Calculated properties

C3H3BrN2O3 [P2_1/m], at 6 GPa
functional: HSE06+D3
longest Br bond length in the first coordination shell: 1.819 angstrom
ΔV/V_0: -22.56 %

HgGaBr4 [P-1]
functional: HSE06+D3
longest Br bond length in the first coordination shell: 2.636 angstrom

Sr4As2ClBr [P-1]
functional: HSE06
longest Br bond length in the first coordination shell: 3.375 angstrom

C26H8Br2F14N2O4 [P-1], at 0.5 GPa
functional: HSE06+D3
longest Br bond length in the first coordination shell: 1.881 angstrom
ΔV/V_0: -3.514 %

WSBr4 [P-1], at 1 GPa
functional: HSE06+D3
longest Br bond length in the first coordination shell: 2.501 angstrom
ΔV/V_0: -13.34 %

orthorhombic CsPbBr3 [Pnma], -0.8% uniaxial strain along [010]
functional: r²SCAN
longest Br bond length in the first coordination shell: 3.239 angstrom
average lateral strain: 0.298 %

C4Br4S3 [P-1]
functional: HSE06+D3
longest Br bond length in the first coordination shell: 2.207 angstrom

C7H7BrN2S [P-1]
functional: HSE06+D3
longest Br bond length in the first coordination shell: 1.887 angstrom

Li2ZnBr2I2 [P1]
functional: HSE06
longest Br bond length in the first coordination shell: 2.545 angstrom

Ca4SbBr5 [C2/m], +1.5% uniaxial strain along [010]
functional: HSE06
longest Br bond length in the first coordination shell: 3.129 angstrom
average lateral strain: -0.394 %

C7H5Br2NO2 [P-1], -1.5% uniaxial strain along [001]
functional: r2SCAN+D3(BJ)
longest Br bond length in the first coordination shell: 1.897 angstrom

Br [Cmce], at 1 GPa
functional: HSE06+D3
longest Br bond length in the first coordination shell: 2.307 angstrom
ΔV/V_0: -11.26 %

InBr [Cmcm], -4.5% biaxial strain in the (010) plane
functional: GGA-PBEsol
longest Br bond length in the first coordination shell: 3.108 angstrom
strain component in the direction normal to (010): 4.727 %

C16H4Br4N4 [P-1]
functional: HSE06+D3
longest Br bond length in the first coordination shell: 1.872 angstrom

C8H6BrN3O2 [P-1], -2.4% biaxial strain in the (001) plane
functional: r2SCAN+D3(BJ)
longest Br bond length in the first coordination shell: 1.894 angstrom
strain component in the direction normal to (001): 1.506 %

C16H11BrO [P2_1/c], at 1.5 GPa
functional: HSE06+D3
longest Br bond length in the first coordination shell: 1.919 angstrom
ΔV/V_0: -9.810 %

Li2MgBr4 [Cmmm]
functional: HSE06
longest Br bond length in the first coordination shell: 2.763 angstrom

AlBrI2 [P-1]
functional: HSE06+D3
longest Br bond length in the first coordination shell: 2.251 angstrom

SeBr3 [Cm], at 2 GPa
functional: HSE06+D3
longest Br bond length in the first coordination shell: 2.698 angstrom
ΔV/V_0: -16.21 %

C11H8BrN3O [P-1], at 4 GPa
functional: HSE06+D3
longest Br bond length in the first coordination shell: 1.870 angstrom
ΔV/V_0: -17.60 %